Computed values

Si: the Si(001) surface with 1 B and 2 Si added, structure e9df77 | DFT (r2SCAN) | energy relative to the initial configuration: -3.27 eV
HfO2: polar orthorhombic HfO2 with 1 N, 1 Y and 1 H added, and 1 Hf and 1 O removed, in charge state −1, structure 8a64a1 | DFT (r2SCAN) | energy relative to the initial configuration: -0.89 eV
SiO2: α-quartz with 1 F and 2 H added, in charge state −1, structure ededdf | PBEsol | energy relative to the initial configuration: -1.13 eV
SiC: 4H-SiC with 4 C added and 1 Si removed, in charge state −2, structure ee6731 | DFT (r2SCAN) | energy relative to the initial configuration: 0.15 eV